Formula & System & Method & Remark & Result \\
\hline
stack of 6 WS₂ monolayers in AbA BcB AbA CaC BcB CaC order & bottom-up stacking notation, uppercase anions & optB86b-vdW & not checked against measurements & valence band maximum relative to the vacuum above -5.258 eV; conduction band minimum relative to the vacuum above -4.217 eV \\
an SnS-type monolayer of SnGeS2 (Ge and S above, Sn and S below) & relaxed from a polar start & HSE06 on r2SCAN+rVV10 geometries & not checked against measurements & valence band maximum relative to the vacuum above (at Γ) -5.598 eV; conduction band minimum relative to the vacuum above (at Y) -3.562 eV \\
an antiparallel bilayer of MgBr2 on GaSe in AbbA CbA stacking & sites lettered from the bottom, anions in capitals, strained to a common lattice & rev-vdW-DF2 with spin-orbit coupling & not checked against measurements & valence band maximum relative to the vacuum above (at 0.21 of the way from Γ to K) -5.788 eV; share of the valence band maximum on layer 1 from the bottom 96 %; share of the valence band maximum on layer 2 from the bottom 4 %; conduction band minimum relative to the vacuum above (at Γ) -4.057 eV; share of the conduction band minimum on layer 1 from the bottom 97 %; share of the conduction band minimum on layer 2 from the bottom 3 % \\
bilayer of GaSe-type Ga2SSe (Se-Ga-Ga-S from the bottom) on PtSe2 in AbC AccA stacking & site order bottom to top, uppercase = anion, coherently strained layers & r2SCAN+rVV10 & not checked against measurements & valence band maximum relative to the vacuum above (at 0.21 of the way from Γ to K) -5.808 eV; share of the valence band maximum on layer 1 from the bottom 63 %; share of the valence band maximum on layer 2 from the bottom 37 %; conduction band minimum relative to the vacuum above (at 0.48 of the way from Γ to M) -4.364 eV; share of the conduction band minimum on layer 1 from the bottom 95 %; share of the conduction band minimum on layer 2 from the bottom 5 % \\
a bilayer of MoSSe (Se-Mo-S from the bottom) on MoSSe (S-Mo-Se from the bottom) in AbA BcB stacking & under a vertical pressure of 8 GPa, sites lettered from the bottom, anions in capitals & rev-vdW-DF2 & not checked against measurements & valence band maximum relative to the vacuum above -5.741 eV; conduction band minimum relative to the vacuum above -4.839 eV \\
a bilayer of GaSe-type GaInS2 (S-Ga-In-S from the bottom) on ZrS2 in AbC BaaB stacking & sites lettered from the bottom, anions in capitals, strained to a common lattice & optB86b-vdW & not checked against measurements & valence band maximum relative to the vacuum above -6.687 eV; conduction band minimum relative to the vacuum above -5.834 eV \\
parallel bilayer of GaSe-type AlS on GaS in AbbA CaaC stacking & site order bottom to top, uppercase = anion, coherently strained layers & rev-vdW-DF2 & not checked against measurements & valence band maximum relative to the vacuum above -6.160 eV; conduction band minimum relative to the vacuum above -4.328 eV \\
Al₂O₃ analogue of monolayer α-In₂Se₃ & relaxed from a polar starting structure with the fourfold-coordinated metal at the bottom and the sixfold-coordinated one on top & HSE06 on r2SCAN+rVV10 geometries & not checked against measurements; another form is lower than the polar one & valence band maximum relative to the vacuum above (at K) -9.949 eV \\
1L-GaSe on polar 1L-In₂Te₃ (α-In₂Se₃ type) & 2×2 overlayer on a (√3×√3)R30° polar substrate strained to fit, octahedral side up, substrate P↓ (away from GaSe) & r2SCAN+rVV10 & not checked against measurements & valence band maximum relative to the vacuum above (at 0.43 of the way from Γ to K in the supercell's folded zone) -5.747 eV; share of the valence band maximum on layer 1 from the bottom 100 %; share of the valence band maximum on layer 2 from the bottom 0.00 %; conduction band minimum relative to the vacuum above (at M in the supercell's folded zone) -4.736 eV; share of the conduction band minimum on layer 1 from the bottom 99 %; share of the conduction band minimum on layer 2 from the bottom 1 % \\
a bilayer of HfSSe (S-Hf-Se from the bottom) on GaSe in AbbA CbA stacking & sites lettered from the bottom, anions in capitals, strained to a common lattice & rev-vdW-DF2 with spin-orbit coupling & not checked against measurements & valence band maximum relative to the vacuum above (at Γ) -5.918 eV; share of the valence band maximum on layer 1 from the bottom 2 %; share of the valence band maximum on layer 2 from the bottom 98 %; conduction band minimum relative to the vacuum above (at M) -5.199 eV; share of the conduction band minimum on layer 1 from the bottom 1 %; share of the conduction band minimum on layer 2 from the bottom 99 % \\
bilayer of WSiGeN4 (N-Si-N-W-N-Ge-N from the bottom) in AbBcBbA BcCaCcB stacking & bottom-up stacking notation, uppercase anions & r2SCAN+rVV10 & not checked against measurements & valence band maximum relative to the vacuum above (at Γ) -5.550 eV; share of the valence band maximum on layer 1 from the bottom 3 %; share of the valence band maximum on layer 2 from the bottom 97 %; conduction band minimum relative to the vacuum above (at K) -4.146 eV; share of the conduction band minimum on layer 1 from the bottom 100 %; share of the conduction band minimum on layer 2 from the bottom 0.00 % \\
AP-stacked CdI₂-type ZnBr₂-on-ZrS₂ bilayer in the AbC AcB registry & site order bottom to top, uppercase = anion, coherently strained layers & LDA & not checked against measurements & valence band maximum relative to the vacuum above -6.386 eV; conduction band minimum relative to the vacuum above -5.373 eV \\
a bilayer of GaSe-type GaInSe2 (Se-In-Ga-Se from the bottom) on GaSe-type GaInSe2 (Se-Ga-In-Se from the bottom) in AbbA BccB stacking & sites lettered from the bottom, anions in capitals & optB86b-vdW & not checked against measurements & valence band maximum relative to the vacuum above -5.650 eV; conduction band minimum relative to the vacuum above -4.613 eV \\
GaS-supported PtSSe layer (Se-Pt-S bottom to top) in AbbA CaB registry & site order bottom to top, uppercase = anion, coherently strained layers & optB86b-vdW & not checked against measurements & valence band maximum relative to the vacuum above -6.485 eV; conduction band minimum relative to the vacuum above -4.981 eV \\
α-In₂Se₃-type GaInSSe₂ monolayer, atomic planes Se/Ga/S/In/Se from bottom to top & reversed state with the fourfold cation uppermost, in-plane lattice held at the polar value, polar state having the fourfold cation beneath & PBEsol & not checked against measurements & valence band maximum relative to the vacuum above -5.348 eV; conduction band minimum relative to the vacuum above -3.927 eV \\
few-layer MoS₂ (N = 6) with AbA BcB CaC BcB AbA BcB stacking & bottom-up stacking notation, uppercase anions & HSE06 on r2SCAN+rVV10 geometries & not checked against measurements & valence band maximum relative to the vacuum above (at Γ) -5.727 eV; share of the valence band maximum on layer 1 from the bottom 3 %; share of the valence band maximum on layer 2 from the bottom 20 %; share of the valence band maximum on layer 3 from the bottom 39 %; share of the valence band maximum on layer 4 from the bottom 27 %; share of the valence band maximum on layer 5 from the bottom 9 % \\
a parallel bilayer of CdI2-type PbBr2 in AbC BcA stacking & sites lettered from the bottom, anions in capitals & HSE06 on r2SCAN+rVV10 geometries & not checked against measurements & valence band maximum relative to the vacuum above (at 0.75 of the way from Γ to K) -7.540 eV; share of the valence band maximum on layer 1 from the bottom 50 %; share of the valence band maximum on layer 2 from the bottom 50 %; conduction band minimum relative to the vacuum above (at Γ) -3.973 eV; share of the conduction band minimum on layer 1 from the bottom 50 %; share of the conduction band minimum on layer 2 from the bottom 50 % \\
antiparallel AbC AccA stacking of a GaSe-prototype AlSe layer on a ZrS₂ layer & site order bottom to top, uppercase = anion, coherently strained layers & rev-vdW-DF2 with spin-orbit coupling & not checked against measurements & valence band maximum relative to the vacuum above (at 0.24 of the way from Γ to K) -6.019 eV; share of the valence band maximum on layer 1 from the bottom 15 %; share of the valence band maximum on layer 2 from the bottom 85 %; conduction band minimum relative to the vacuum above (at M) -5.348 eV; share of the conduction band minimum on layer 1 from the bottom 99 %; share of the conduction band minimum on layer 2 from the bottom 1 % \\
monolayer CdCl₂ on monolayer ZrSe₂ in antiparallel AbC BaC stacking & site order bottom to top, uppercase = anion, coherently strained layers & optB86b-vdW & not checked against measurements & valence band maximum relative to the vacuum above -5.710 eV; conduction band minimum relative to the vacuum above -5.252 eV \\
monolayer ZrSSe on monolayer ZrS₂, Se-Zr-S from the bottom, in AbC BcA stacking & site order bottom to top, uppercase = anion, coherently strained layers & LDA & not checked against measurements & valence band maximum relative to the vacuum above -5.822 eV; conduction band minimum relative to the vacuum above -5.547 eV \\
bilayer of GaSe-type GaInS2 (S-Ga-In-S from the bottom) on SnS2 in AbC BccB stacking & site order bottom to top, uppercase = anion, coherently strained layers & optB86b-vdW & not checked against measurements & valence band maximum relative to the vacuum above -6.668 eV; conduction band minimum relative to the vacuum above -5.767 eV \\
a bilayer of GaSe-type In2SSe (S-In-In-Se from the bottom) on GaSe-type In2SSe (Se-In-In-S from the bottom) in AbbA BccB stacking & sites lettered from the bottom, anions in capitals & LDA & not checked against measurements & valence band maximum relative to the vacuum above -5.914 eV; conduction band minimum relative to the vacuum above -4.656 eV \\
4L GaS (stacking sequence AbbA CaaC BccB CbbC, from the bottom) & bottom-up stacking notation, uppercase anions & HSE06 on r2SCAN+rVV10 geometries & not checked against measurements & valence band maximum relative to the vacuum above (at Γ) -6.268 eV; share of the valence band maximum on layer 1 from the bottom 14 %; share of the valence band maximum on layer 2 from the bottom 38 %; share of the valence band maximum on layer 3 from the bottom 36 %; share of the valence band maximum on layer 4 from the bottom 12 %; conduction band minimum relative to the vacuum above (at M) -3.719 eV \\
bilayer of boron phosphide on WSSe (Se-W-S from the bottom) in AbA Cb stacking & site order bottom to top, uppercase = anion, coherently strained layers & HSE06 on r2SCAN+rVV10 geometries & not checked against measurements & valence band maximum relative to the vacuum above (at K) -5.491 eV; share of the valence band maximum on layer 1 from the bottom 13 %; share of the valence band maximum on layer 2 from the bottom 87 %; conduction band minimum relative to the vacuum above (at K) -4.145 eV; share of the conduction band minimum on layer 1 from the bottom 2 %; share of the conduction band minimum on layer 2 from the bottom 98 % \\